DFT results

## NiF2(100) (P42/mnm)/KLuS2(10-11) (R-3m)
r2SCAN+rVV10 results
W_sep: 0.99 J m-2
closest atomic contact across the interface: 2.10 Å
interface dipole barrier: 1.64 eV

## AlGaAs2(112) (P-4m2) [zincblende (110)]/InGaAs2(100) (P-4m2) [zincblende (110)], coincidence cell 4
r2SCAN+rVV10 results
W_sep: 1.65 J m-2
minimum atom–atom separation across the interface: 2.45 Å
interface dipole potential step: -0.04 eV

## P21/m Pt6Si5(001) on R-3m MoB2(01-12)
r2SCAN+rVV10 results
W_sep: 3.47 J m-2
closest atomic contact across the interface: 2.11 Å
contact potential difference Φ(Pt6Si5) − Φ(MoB2): 0.92 eV

## R-3 CaSnF6(01-12) on Immm LiC(112)
r2SCAN+rVV10 results
W_sep: 0.88 J m-2
closest atomic contact across the interface: 1.79 Å
interface dipole barrier: 0.54 eV

## P4/mmm MnAl(001) on P-4m2 InGaAs2(112) [zincblende (110)]
r2SCAN+rVV10 results
remark: this method failed a lab check: work of separation
W_sep: 1.99 J m-2

## W2C(010) (Pbcn)/Ta2Ni(101) (I4/mcm)
r2SCAN+rVV10 results
W_sep: 5.78 J m-2
closest atomic contact across the interface: 1.96 Å
contact potential difference Φ(W2C) − Φ(Ta2Ni): 0.30 eV

## C2/c Ta2O5(110) on Pm-3m SrTiO3(100)
r2SCAN+rVV10 results
W_sep: 1.75 J m-2
closest atomic contact across the interface: 1.78 Å
interface dipole barrier: 0.10 eV

## SnO(001) (P4/nmm)/AlInAs2(001) (P-4m2) [zincblende (100)]
r2SCAN+rVV10 results
W_sep: 0.27 J m-2
closest atomic contact across the interface: 3.37 Å
interface dipole barrier: -0.49 eV

## P63/mmc WS2(0001) on I-42d AgAlTe2(103)
r2SCAN+rVV10 results
W_sep: 0.21 J m-2
closest atomic contact across the interface: 2.68 Å
interface dipole barrier: -0.34 eV

## NdSF(001) (P4/nmm)/InN(10-10) (P63mc)
r2SCAN+rVV10 results
W_sep: 0.89 J m-2
closest atomic contact across the interface: 2.49 Å
interface dipole barrier: 1.59 eV

## GeTe(100) (Fm-3m)/CrN(100) (Fm-3m)
r2SCAN+rVV10 results
W_sep: 1.03 J m-2
closest atomic contact across the interface: 2.80 Å
interface dipole barrier: 0.02 eV

## Fd-3m LaRh2(111) on C2/c Ta2O5(100)
r2SCAN+rVV10 results
remark: this method failed a lab check: work of separation
W_sep: 1.59 J m-2

## YB12(110) (Fm-3m)/BeSe(110) (F-43m)
r2SCAN+rVV10 results
remark: this method failed a lab check: work of separation
W_sep: 1.56 J m-2

## Ni(111)/ScB2(10−11)
r2SCAN+rVV10 results
remark: this method failed its lab check
W_sep: 4.04 J m-2
work of adhesion Wad (at most 2γ_metal): 4.04 J m-2
contact angle θ: 51 deg

## Na2O(111) (Fm-3m)/SrTe(100) (Fm-3m)
r2SCAN+rVV10 results
W_sep: 0.40 J m-2
closest atomic contact across the interface: 2.58 Å
interface dipole barrier: -1.98 eV

## Bi2TeSe2 homobilayer
r2SCAN+rVV10 results
remark: this method failed a lab check: work of separation
work of separation W_sep: 0.297 J m-2

## LiCl(100) (Fm-3m)/ScAlN2(010) (Pmc21) [wurtzite (10-10)]
r2SCAN+rVV10 results
W_sep: 0.94 J m-2
closest atomic contact across the interface: 2.02 Å
interface dipole barrier: 0.36 eV

## MgO(100) (Fm-3m)/SnS(100) (Pnma)
r2SCAN+rVV10 results
W_sep: 0.44 J m-2
closest atomic contact across the interface: 3.04 Å
interface dipole barrier: -0.26 eV

## P63/mmc Cr2AlC(0001) on Pmc21 ScAlN2(100) [wurtzite (11-20)]
r2SCAN+rVV10 results
remark: this method failed a lab check: work of separation
W_sep: 3.11 J m-2

## HfTe3(001) (P21/m)/CdTe(110) (F-43m)
r2SCAN+rVV10 results
remark: this method failed a lab check: work of separation
W_sep: 0.23 J m-2

## InAs(111)A (F-43m)/Ge2Sb2Te5(0001) (P-3m1)
r2SCAN+rVV10 results
W_sep: 0.40 J m-2
closest atomic contact across the interface: 3.17 Å
interface dipole barrier: 0.06 eV

## MoB(001) (I41/amd)/BN(100) (F-43m)
r2SCAN+rVV10 results
remark: this method failed a lab check: work of separation
W_sep: 3.49 J m-2

## NbIr(110) (P4/mmm)/Ti3B4(001) (Immm)
r2SCAN+rVV10 results
W_sep: 3.99 J m-2
closest atomic contact across the interface: 2.37 Å
contact potential difference Φ(NbIr) − Φ(Ti3B4): 0.75 eV

## Ta(110)/TiSi(110)
r2SCAN+rVV10 results
remark: this method failed its lab check
W_sep: 3.67 J m-2
work of adhesion Wad (at most 2γ_metal): 3.67 J m-2
contact angle θ: 73 deg

## R-3c AlF3(10-14) on Fd-3m Si(110)
r2SCAN+rVV10 results
W_sep: 0.79 J m-2
closest atomic contact across the interface: 1.76 Å
interface dipole barrier: 1.26 eV

## SrCN2(01-12) (R-3m)/Lu2Ti2O7(110) (Fd-3m)
r2SCAN+rVV10 results
W_sep: 0.82 J m-2
closest atomic contact across the interface: 2.13 Å
interface dipole barrier: -0.58 eV

## Ag(111)/NbC(110)
r2SCAN+rVV10 results
W_sep: 2.47 J m-2
work of adhesion Wad (at most 2γ_metal): 2.47 J m-2
contact angle θ: 6 deg
interface distance d_int: 2.30 Å

## P63mc MoN(11-20) on P63/mmc InGaO3(0001)
r2SCAN+rVV10 results
remark: this method failed a lab check: work of separation
W_sep: 2.27 J m-2

## Au(111)/SrVO3(110)
r2SCAN+rVV10 results
W_sep: 0.79 J m-2
work of adhesion Wad (at most 2γ_metal): 0.79 J m-2
contact angle θ: 111 deg
interface distance d_int: 2.22 Å

## HfB12(100) (Fm-3m)/CuMnAs(001) (P4/nmm)
r2SCAN+rVV10 results
W_sep: 3.59 J m-2
closest atomic contact across the interface: 2.19 Å
contact potential difference Φ(HfB12) − Φ(CuMnAs): -0.54 eV

## CdS(110) (F-43m)/ZnSnAs2(110) (I-42d)
r2SCAN+rVV10 results
W_sep: 1.31 J m-2
minimum atom–atom separation across the interface: 2.35 Å
interface dipole potential step: 0.14 eV

## P63/mmc Zr2InN(0001) on Pm-3m RuAl(110)
r2SCAN+rVV10 results
W_sep: 4.88 J m-2
closest atomic contact across the interface: 2.70 Å
contact potential difference Φ(Zr2InN) − Φ(RuAl): -0.15 eV